According to r2SCAN meta-GGA, AlGa₂N₃ (P31m) has a lattice constant a of 5.466 Å and a c-axis length of 5.124 Å.
According to r2SCAN meta-GGA, a neutral Ag vacancy in Ag₂Au₃In (Pmmn) (cell size N_atoms = 24) has a D(E) averaged from about 0.4 eV below to about 0.4 eV above EF of 0.273 states/eV per atom.
According to PET-OMat-S (machine-learned potential), MnS₂Sc (P4/mmm) has a compression modulus of 88 GPa.
At the MS-B86bl level, Mg7BiTe8 (Cm) (close pair) shows a theoretical largest energy gap near the Fermi level of 0.948 eV and a theoretical HOMO-LUMO gap of 0.948 eV.
According to AM05, the (001) surface of Ni₂Si₄Ti₃ (C2/m) (6.8 Å thick) has a D(E) averaged from about 0.2 eV below to about 0.2 eV above EF of 0.774 states/eV per atom.
At the HSE06 hybrid DFT level, the (010) surface of Ca₂IrLa (Pnma) (14.4 Å thick) (remark: doubtful: it includes the strain energy of another functional's geometry) shows a surface energy γ of 0.53 J/m^2.
At the optB88-vdW level, Ca2Li8AsP3 (Pm) shows a theoretical electronic band gap of 1.09 eV.
At the DFT (PBEsol) level, Te incorporated on the I sublattice in I₂OSr₂ (Ibam) (1/12 substitution) shows a net magnetic moment of the simulation cell (spin only) of 1 Bohr magnetons and a maximum local spin moment of 0.521 Bohr magnetons.
At the r2SCANh level, GaGeLa (P3m1) shows a theoretical HOMO-LUMO gap of 0.032 eV.
According to HSE06+D3(BJ), Ta incorporated on the Hf sublattice (site 1 of 3) in Hf₃Se₉TeTi₂ (P3m1) (1/9 substitution) has a D(E) averaged from about 0.4 eV below to about 0.4 eV above EF of 0.214 states/eV per atom.
According to r2SCAN meta-GGA, LaCrO4 (P21/c) has a maximum local spin moment of 0.809 Bohr magnetons.
According to r2SCAN meta-GGA, the (100) surface of Pd4Au3Al (I4/mmm) (10.2 Å film) has a WF of 5.05 eV.
According to HSE06 hybrid DFT, HInO₃S (P1̄) (remark: doubtful: it includes the strain energy of another functional's geometry) has a ΔHf of -1.00 eV atom⁻¹.
According to HSE06 hybrid DFT, the (110) surface of Au₂GaZr (Fm3̄m) (9.3 Å thick) (remark: doubtful: it includes the strain energy of another functional's geometry) has a surface energy γ of 1.18 J/m^2.
At the r2SCAN meta-GGA level, Zr incorporated on the Ti sublattice in B11 AgTi (P4/nmm) (1/16 substitution) shows an energy of substitution of 0.15 eV.
At the PET-OMat-S (machine-learned potential) level, Mo₅TiV₆ (Cmmm) shows a ΔHf of -0.09 eV atom⁻¹.